{"formula": "Mo3Ti on top of a-SiO2", "xc": "r2SCAN with HSE06 band edges", "remark": "a learned potential made the glass; doubtful", "p-type barrier height [eV]": 5.218}
{"formula": "cubic CdSe(100)/zinc-blende ZnTe(100), fit 2", "xc": "r2SCAN+rVV10 with HSE06 band edges", "barrier height for holes going from CdSe to ZnTe [eV]": -0.82, "lab value": "the interface of ZnTe with CdSe (zincblende): valence band offset = 0.64 eV (in size, film, type II alignment, x-ray photoelectron spectroscopy)"}